We ran r²SCAN on a learned potential's paths on copper diffusion via vacancies in wurtz-stannite Cu2MgSiS4 (ion charge: 1, path: the easiest that leads in all three directions) and found that its migration barrier Em for 3D percolation is 1.34 eV.

We ran r2SCAN on B2 HfRu(1 1 0) (top layer HfRu, then HfRu) and found that its mean in-plane tensile surface stress is 3.1 N/m.

We ran r2SCAN on C15 YIr2(1 1 1) (top layer Ir, then Y) and found that its work function Φ is 3.42 eV.

We ran r²SCAN with HSE06 band edges on monoclinic Lu2 O11 Ti4 (space group C2/c) (remark: only lower bounds) and found that its p-type pinning energy E_pin(p) − E_VBM is 1.89 eV and its depth of the n-type pinning level below EC is 0.00 eV.